Calculated properties

CHOH on C6H6-precovered Mo(110) (1.7 C6H6/nm²), supercell area of 1.75 nm² by rev-vdW-DF2 -> shortest bond from adsorbate C to surface Mo 2.13 Å, shortest bond from adsorbate O to surface Mo 2.32 Å, C-H bond length within the adsorbate 1.14 Å, C-O bond length within the adsorbate 1.48 Å, O-H bond length within the adsorbate 0.98 Å
(-111)-oriented monoclinic ZrO2 after surface hydroxylation (4.5 × 10¹⁴ OH/cm² in bridging sites), C atom (in C4H12HfN2; bonded to 3 H and N; one of 4 alike) of the adsorbed product of the step O-H* + O-Hf(NMe2)3* → (O)2Hf(NMe2)2* + HNMe2 (earlier: Hf(NMe2)4 binds at O-H and loses NMe2 as HNMe2), areal coverage of 0.75 per square nanometer by r2SCAN ΔSCF on r2SCAN+rVV10 geometries (remark: not checked against measurements; the product may have lower forms) -> core-level C 1s binding-energy shift (relative to C bonded to 3 H and N in gaseous Hf(NMe2)4, a mean over 8 such atoms) -0.85 eV, initial-state part of the C 1s shift (relative to C bonded to 3 H and N in gaseous Hf(NMe2)4, a mean over 8 such atoms) 0.06 eV, final-state (screening) part of the C 1s shift (relative to C bonded to 3 H and N in gaseous Hf(NMe2)4, a mean over 8 such atoms) -0.91 eV
non-crystalline In-Zn oxide of metal composition In:Zn = 2:1, In atom (bonded to 5 O; 2.97 Å from the defect) at interstitial H (charge -1; as H on metal; nearest metals Zn at 1.7 Å, In at 2.1 Å, In at 2.2 Å, In at 3.0 Å and In at 3.0 Å) by HSE06 on r2SCAN geometries (remark: such values missed their lab check, which had only other elements; a learned potential made the glass; usually not the lowest form at this charge; the sign means little, as η is near 1) -> quadrupole coupling C_Q of ¹¹⁵In -162 MHz
polar orthorhombic (Pca21) ZrO2 with La on 9.38% of the cation sites and V on 9.38% of the cation sites, stress-free, one quasi-random Zr26La3V3O64 cell, single domain, axis 1 the long one and 3 along the polarization as counted from fluorite by r2SCAN+rVV10 (remark: not checked against measurements; the polar phase is strongly distorted) -> elastic constant C11 209 GPa, elastic constant C22 299 GPa, elastic constant C33 331 GPa, elastic constant C23 119 GPa, elastic constant C13 78 GPa, elastic constant C12 80 GPa